{"compound": "TaN", "space_group": "Fm-3m", "system": "free-standing 1.87 nm thick (110) film, 12 atomic layers", "method": "PBEsol on rescaled r2SCAN geometries", "maximum magnetic moment per atomic site [μ_B]": 0.21, "min. on-site moment μ_min (negative if antiparallel to μ_max) [μ_B]": 0.00, "sum of local magnetic moments per 24-atom cell [μ_B]": 0.45}
{"compound": "the reactant complex of the gas-phase protolysis Nb(OH)F4 + H2O → Nb(OH)2F3 + HF", "system": "singlet", "method": "PW6B95-D3(BJ)//ωB97X-D3(BJ)", "remark": "not checked against measurements", "relative enthalpy at 298 K (vs. separated reactants) [kJ mol⁻¹]": -70.8}
{"compound": "reaction NiCp(NO)* → Ni(Cp)* + NO* on Ni-terminated δ-Ni2Si(100) (axes b < a < c) precovered with 4.8 I per nm²", "system": "A = 1.05 nm²", "method": "r2SCAN+rVV10//rev-vdW-DF2", "remark": "the same calculation in rev-vdW-DF2 missed its lab check on clean surfaces' barriers; no saddle was found on the path; it binds differently on the clean surface", "adsorbate-induced change in the proposed pathway's maximum energy with respect to the clean surface (gas reference) [eV]": 1.11}
{"compound": "reaction Al(N(CH3)2)(Cp)* → Al(Cp)* + N(CH3)2* on Al-terminated D023-ZrAl3(110)", "method": "RPBE//rev-vdW-DF2", "reaction barrier measured from the adsorbed reactant [eV]": 0.62}
{"compound": "gas-phase oxidative addition NbHCp2 + HCl → NbH2Cp2Cl", "method": "ωB97M-V//ωB97X-D3(BJ)", "remark": "this method missed its lab check on transition metals' reaction enthalpies; the path may end in a higher isomer of the product", "ΔH_rxn at 298 K [kJ mol⁻¹]": -148.8, "molar Gibbs energy change on reaction at 100 °C and a pressure of 1 bar [kJ mol⁻¹]": -87.3, "molar Gibbs energy change on reaction at 200 °C and a pressure of 1 bar [kJ mol⁻¹]": -70.7, "molar Gibbs energy change on reaction at 300 °C and a pressure of 1 bar [kJ mol⁻¹]": -54.0, "molar Gibbs energy change on reaction at 400 °C and a pressure of 1 bar [kJ mol⁻¹]": -37.5}
{"compound": "m-zirconium dioxide", "system": "chlorine–fluorine defect pair (Cl(O)–F(i)), charge +1, spin 1/2, on the O site with 3 Zr at a mean 2.09 Å, about C1 symmetry, nucleus: O with 3 Zr at 2.18 to 2.37 Å and 1 Cl at 2.21 Å, with the most spin", "method": "HSE06", "remark": "this charge is never the stable one", "atomic p spin population ρp (PAW sphere) [electrons]": 0.571}
{"compound": "isolated slab with 8 metal-atom layers built from bulk ferroelectric Pca21 Hf0.5Zr0.5O2 in the (101) orientation", "system": "spontaneous polarization along c, Hf/Zr/Hf/Zr plane sequence, top and bottom surfaces each with 2 H2O added per 37 Å²", "method": "r2SCAN+rVV10", "remark": "not checked against measurements; it may have no barrier to the lower form; sensitive to the arrangement of H; only metastable; the k-mesh can miss a band edge", "electron affinity (EA) based on the bulk conduction band edge, on the face with negative polarisation charge [eV]": 2.42}
{"compound": "amorphous mixed oxide of indium, gallium and zinc in the atomic proportions 2:1:2", "system": "12 O atoms (those within 4 Å of the defect) at an O vacancy (charge +2; the missing O was bonded to 3 In; nearest metals In at 2.3 Å, In at 2.4 Å, In at 2.5 Å, Zn at 3.2 Å and In at 3.4 Å)", "method": "r²SCAN", "remark": "not checked against measurements; a learned potential made the glass; includes a lasting rearrangement of the glass; without the cell's charged background, about 0.2 eV higher per unit of positive charge", "mean O 1s ΔBE (initial state, same atoms, defective minus defect-free) [eV]": 0.35}
{"compound": "elementary step Ir(CH2CHCH2)3* + O* ⟶ Ir(CH2CHCH2)2* + CH2CH(CH2)O* on O-precovered Ir(211) at 7.7 O per nm²", "system": "A = 1.82 nm²", "method": "r2SCAN+rVV10//rev-vdW-DF2", "remark": "the same calculation in rev-vdW-DF2 missed its lab check on clean surfaces' barriers; the barrier may be too low, as DFT didn't follow the whole path; DFT didn't follow the whole path", "activation energy relative to the separately adsorbed reactants [eV]": 2.52}
{"compound": "pristine β-Si3N4(0001)", "system": "C atom (bonded to 3 H and C; one of 4 alike) of intact adsorbed Zr(NEtMe)4, coverage = 0.67/nm2", "method": "r2SCAN ΔSCF on r2SCAN+rVV10 geometries", "remark": "its lab check passed, but had no case like this; the surface is metastable, as it has a lower form; partly dissociated, with a bond stretched by over 18%", "EB(C 1s) (adsorbate-free surface E_vac = 0, calibrated to one experimental line) [eV]": 290.46}
{"compound": "hydroxylated MgO(111) whose bridging OH density is 13.1 nm⁻²", "system": "reaction O-H* + TiCl4 → O-TiCl3* + HCl (first ligand exchange), surface supercell of 0.91 nm²", "method": "RPBE//r2SCAN+rVV10", "remark": "r2SCAN+rVV10 missed its lab check on barriers; a lower path may exist; the path was followed in a higher electronic state; the saddle may be that of another motion", "transition-state energy relative to an intermediate [eV]": 0.44, "apparent activation energy (TS relative to the separated reactants) [eV]": 0.43, "ΔE‡_rev (adsorbed products) [eV]": 1.05, "overall energy barrier including desorption (largest rise from any state to a later one) [eV]": 0.44}
{"compound": "SiO2/Si0.75Ge0.25(001) stack with the Si0.75Ge0.25 coherently strained to silicon", "system": "Si atom (bonded to 3 Si at 2.32 to 2.36 Å and 1 Ge at 2.41 Å; 3.8 Å from the defect's centre; 7.7 Å into the Si0.75Ge0.25 from the interface) at a Ge vacancy (charge -2; 7.7 Å into the Si0.75Ge0.25 from the interface) in a stack", "method": "PBEsol ΔSCF on HSE06 geometries", "remark": "atoms' shifts narrowly missed their lab check; one small model of the interface; the alloy is an ordered stand-in; the frozen core made Si's shifts 12% too large in test molecules", "EB(Si 2p) − ⟨EB⟩(Si 2p inside defect-free Si0.75Ge0.25) [eV]": -0.70, "silicon 2p chemical shift excluding final-state screening, referred to the average photoemission line inside the Si0.75Ge0.25 without the defect [eV]": -0.68, "core-hole screening term in the silicon 2p photoemission shift from the mean line inside the Si0.75Ge0.25 before the defect is introduced [eV]": -0.02}
{"compound": "excess Mo atom in non-crystalline TiSi2O6", "system": "net charge +2, mean of per-cell minimum-energy sites", "method": "r²SCAN", "remark": "this method missed its lab check; a learned potential made the glass", "minimum interatomic distance to Mo [Å]": 2.00}
{"compound": "one Br atom on free-standing pristine monolayer 1H-WS2", "system": "at the transition state for passing through", "method": "RPBE-D3(0) on r2SCAN+rVV10 geometries", "remark": "bonds of the sheet break open; new bonds form within the sheet", "total magnetic moment [μ_B]": 1}
{"compound": "bare monoclinic HfO2(001)", "system": "surface Hf atom (bonded to 5 O, and to 2 Cl of the adsorbate; 0.8 Å below the adsorbate-free surface's top heavy atom) beside intact adsorbed TaCl5, coverage 0.95 per nm²", "method": "r2SCAN ΔSCF on r2SCAN+rVV10 geometries", "remark": "its lab check passed, but had no case like this; the surface is metastable, as it has a lower form; its calibration, in a metal, may not carry over; at best metastable, as a reacted form is lower; less sure for a transition metal in a compound", "EB(Hf 4f7/2) (adsorbate-free surface E_vac = 0, calibrated to one experimental line) [eV]": 22.33}
{"compound": "AbbA-BccB-CaaC-AccA-stacked 4-layer GaSe", "system": "stacking listed bottom to top, anions in uppercase", "method": "LDA", "remark": "not checked against measurements; the LDA lacks long-range dispersion", "areal binding energy per interlayer interface [meV/Å²]": 8.85}
{"compound": "a shorted capacitor of polar (Pca21) Hf0.5Zr0.5O2 (001) between RuAl(110) electrodes", "system": "8 cation planes thick, ordered alloy, CsCl-type RuAl strained to fit the film, abrupt single-domain model, polarization counted from cubic fluorite, with 1/2 O removed and 1/2 N added for each outermost cation at its top interface, polarized away from the top interface, at the interface that the polarization points toward", "method": "r2SCAN+rVV10", "remark": "not checked against measurements; the film reconstructed here", "d_int (last cation plane of the film to first plane of the electrode) [Å]": 2.43, "vertical buckling in the electrode's terminating layer at the interface [Å]": 0.52, "areal Bader charge density of the nearer half of the electrode [e/nm²]": 0.52, "average Bader charge of the film's outermost O atoms [e]": -1.38, "maximum protrusion of film oxygen beyond the film's outermost cations [Å]": 0.91}
{"compound": "amorphous In-Ga-Zn oxide (In:Ga:Zn = 3:1:1)", "system": "In atom (bonded to 5 O; to 6 O without the defect; 2.36 Å from the defect) at an O vacancy (charge 0; the missing O was bonded to 2 In and 2 Zn; nearest metals Zn at 1.4 Å, Zn at 1.5 Å, In at 2.4 Å, In at 2.6 Å and Zn at 3.6 Å)", "method": "r²SCAN", "remark": "not checked against measurements; a learned potential made the glass; with the core hole its sign may differ", "initial-state In 1s core-level binding energy shift relative to the In average in the defect-free film [eV]": 0.20, "ΔEB(In 1s, initial state) with respect to the same site in the defect-free cell [eV]": 0.35}
{"compound": "the reaction MoO2I2* → MoO2I* + I* on Mo(110) precovered with 7.1 CH3 per nm²", "system": "1.12 nm² cell", "method": "harmonic transition-state theory on optB88-vdW//rev-vdW-DF2", "remark": "the same calculation in rev-vdW-DF2 missed its lab check on clean surfaces' barriers; the barrier may be too high, as the path starts above the reactants' lowest state; the saddle has no imaginary mode on a rigid slab; DFT didn't follow the whole path; may be too fast, as any rise to the separated fragments isn't counted", "200 °C forward rate constant, log10(k/s⁻¹)": 3.5, "300 °C forward rate constant, log10(k/s⁻¹)": 4.9, "400 °C forward rate constant, log10(k/s⁻¹)": 6.0, "log10(sr) at 300 °C, with sr the reactive sticking coefficient without blocking by the layer": 0.0}
{"compound": "the reaction SiFN(CH3)2* → N(CH3)2* + SiF* on Si/Ti-terminated Ti5Si3(0001)", "method": "r2SCAN+rVV10//rev-vdW-DF2", "remark": "the same calculation in rev-vdW-DF2 missed its lab check; run without spin, with rev-vdW-DF2's change with spin added; the program warned about an electronic state", "reaction barrier measured from the adsorbed reactant [eV]": 1.55}
{"compound": "cation-codoped polar orthorhombic HfO2 containing Al (12.5% of cation sites) and Mo (6.25% of cation sites)", "system": "stress-free, single Hf26Al4Mo2O64 special quasirandom structure, collective polarization reversal through the Pbcm intermediate with oxygen crossing the cation planes", "method": "r2SCAN+rVV10", "remark": "not checked against measurements", "polarisation switching barrier [meV per formula unit]": 174.2, "energy difference between the reversed and initial states at fixed dopant positions [meV per formula unit]": 1.3, "switched charge density along c divided by two (Ps) [μC cm⁻²]": 81.7}
{"compound": "ordered In0.25Al0.75As", "space_group": "P-43m, cubic", "system": "nitrogen at an interstitial site (N(i)), chemically ordered alloy", "method": "r2SCAN with HSE06 band edges", "remark": "a lower state may be missing", "no-phonon line energy for electron trapping by the defect in charge state 0 [eV]": 1.16, "structural relaxation energy after a defect of charge 0 captures an electron [eV]": 0.49, "mean phonon energy Eph for capture of an electron by the 0 charge state [meV]": 36, "lower limit of the Huang-Rhys parameter for electron capture at q = 0": 13.5, "classical NMP barrier (e⁻ capture, initial charge state 0) [eV]": 0.23, "PL band width W(300 K) for electron capture by the 0 state [eV]": 0.40}
{"compound": "transition state of the gas-phase protolysis WH2Cp2 + CH3C(O)OH → WH(CH3C(O)O)Cp2 + H2", "system": "on the singlet potential energy surface", "method": "ωB97X-D3(BJ)", "forming H–H bond length [Å]": 0.78, "H-H Mayer bond order (forming bond)": 0.80}
{"compound": "slab of GaN(0001) passivated with NH2 on ¾ of its uppermost Ga atoms and NH3 on the remaining ¼, after one-for-one replacement of NH2 by Cl to a coverage of 2.9 Cl/nm²", "system": "removal of one surface atom as GaCl3(g), cell area 1.05 nm²", "method": "rev-vdW-DF2//r2SCAN+rVV10", "remark": "not checked against measurements; an upper bound; the polar slab has an unscreened field", "lowest removal energy found among the sites, with any ligands supplied by the surface [eV]": 7.05}
{"compound": "an As vacancy near the interface of pseudomorphic Al0.25Ga0.75As on GaAs(001)", "system": "7.8 Å into the Al0.25Ga0.75As from interface 2, at a site bonded to 1 Al + 3 Ga", "method": "r²SCAN", "remark": "one site in one model; shallow levels aren't counted", "stable defect charge at EF − EV = 0, with EV that of GaAs [e]": 1, "most stable defect charge when the Fermi energy is at the bottom of the GaAs conduction band [e]": -3}
{"compound": "reaction CoCp2(g) + 10/3 SiH2Cl2(g) → CoSi2(s) + 2/3 CpH(g) + 4/3 SiHCl3(g) + 10/3 C2H2(g) + H2(g) + 8/3 HCl(g)", "method": "r2SCAN+rVV10//rev-vdW-DF2", "remark": "this method missed its lab check, putting depositions too far uphill", "electronic energy of reaction [eV]": 7.61, "Gibbs reaction energy at 200 °C, all gases at 1 bar each [eV]": 4.18, "Gibbs reaction energy at 300 °C, all gases at 1 bar each [eV]": 3.53, "Gibbs reaction energy at 400 °C, all gases at 1 bar each [eV]": 2.87}
{"compound": "zinc-blende InAs", "space_group": "F-43m", "system": "Bi on As's site, neutral, 1e20 defects/cm³, 300 K, relaxation-time approximation", "method": "HSE06 (partly with r2SCAN force constants) + T-matrix and Boltzmann transport", "remark": "the same calculation in r2SCAN missed its lab check", "upper cutoff frequency for 50% of the cumulative phonon thermal conductivity [THz]": 0.93, "phonon mean free path at 50% cumulative thermal conductivity [nm]": 310}
{"compound": "splitting of chemisorbed Pt(CH3) into a platinum adatom and adsorbed CH3 on Pt(111)", "method": "harmonic transition-state theory on rev-vdW-DF2", "remark": "this method missed its lab check on barriers; the barrier may be far too high, as the top wasn't joined to the reactant; no saddle, as the path falls straight to the products", "200 °C forward rate constant, log10(k/s⁻¹)": 5.6, "300 °C forward rate constant, log10(k/s⁻¹)": 6.8, "400 °C forward rate constant, log10(k/s⁻¹)": 7.5, "log10 of the reverse rate constant in s⁻¹ at 300 °C, per site at unit coverages": 9.1}
{"compound": "α-cristobalite SiO2(101) surface with 4.9 single silanol groups per nm²", "system": "band of the antisymmetric N-H stretch of NH2 bonded to Hf (one mode per cell) at the reacting site after the step O-HfBr3* + NH3 → O-HfBr2(NH2)* + HBr (earlier: HfBr4 binds at O-H and loses Br as HBr), simulation cell of 1.6 nm²", "method": "rev-vdW-DF2", "remark": "the product may have lower forms", "bond length averaged over the stretching bonds [Å]": 1.024}
{"compound": "the reaction cyclo[CH(O)CHCHCHCH]* + O* → cyclo[CCHCH(O)CHCH]* + OH* on Rh(100)", "method": "harmonic transition-state theory on RPBE//rev-vdW-DF2", "log10 of the forward rate coefficient in s⁻¹ per surface site at 200 °C, for unit coverages of the reactants": -2.4, "log10 of the forward rate coefficient in s⁻¹ per surface site at 300 °C, for unit coverages of the reactants": 0.3, "log10 of the forward rate coefficient in s⁻¹ per surface site at 400 °C, for unit coverages of the reactants": 2.1, "log10 of the reverse rate constant in s⁻¹ at 300 °C, per site at unit coverages": 3.8}
{"compound": "clean Si(100)-p(2×2) (buckled dimers) + 13.5 F/nm²", "system": "one impact of a neutral 5 eV H atom, vertical incidence, aimed 0.1 Å from the highest Si, line passing 1.30 Å from an F at z = +0.8 Å and 1.50 Å from an F at z = +0.6 Å (z up from the top), slab 0 K", "method": "r2SCAN molecular dynamics", "remark": "one trajectory, not a mean", "kinetic energy of the remaining atoms at the end of the simulation (85 fs) [eV]": 0.31, "final potential energy gain after 85 fs [eV]": 0.19, "total energy absorbed by the damping that represents the bulk at the final time of 85 fs [eV]": 0.00}
{"compound": "In2O3 in the amorphous state", "system": "In atom (neighbours O at 2.10, 2.11 and 2.19 Å; H at 1.87 and 1.91 Å; nearest metal In at 3.16 Å; 1.87 Å from the defect) at an O vacancy holding two H (charge 0; as two H on metals; the missing O was bonded to 4 In; nearest metals In at 2.1 Å, In at 2.2 Å, In at 2.4 Å, In at 2.9 Å and In at 3.9 Å)", "method": "LAK on r2SCAN geometries", "remark": "such values missed their lab check, which had only other elements; a learned potential made the glass", "¹¹⁵In NMR quadrupolar coupling parameter C_Q [MHz]": 208, "quadrupole asymmetry parameter η": 0.20}